Calculated properties

Formula & Symmetry & Functional & Result \\
\hline
Cu3Se2 & P-421m & r2SCAN meta-GGA & interband ε2 (3 eV) 4.6; interband ε2 (5 eV) 7.7 \\
CaLaAuSi3 & Fmmm & r2SCAN meta-GGA & field gradient Vzz (Ca) 0.40 ×10²¹ V/m²; field gradient's asymmetry (Ca) 0.02; quadrupole coupling size (Ca) 0.399 MHz; highest NQR line (Ca) 0.086 MHz; field gradient Vzz (La) 0.73 ×10²¹ V/m²; field gradient's asymmetry (La) 0.57 \\